Calculated properties

r²SCAN on HSE06 geometries predicts that Tc on Mg's site in MgO in Fm-3m (charge +3, spin 1, about D4h symmetry, nucleus: Mg with 6 O at 2.03 to 2.18 Å, 3.06 Å from the atom with the most spin, mean of 8 alike) (remark: the isotropic part lacks core polarization) has a ²⁵Mg isotropic hyperfine coupling constant of -1.15 MHz and an axial component b of the ²⁵Mg hyperfine tensor (A_∥ = A_iso + 2b) of -0.21 MHz.